Simulation summary

Crystal, Symmetry, Theory, Remark, Formation energy per atom [eV atom⁻¹]
Y3ScAl4O12, Pm, rMS-RPBEl, doubtful: it includes the strain energy of another functional's geometry, -3.18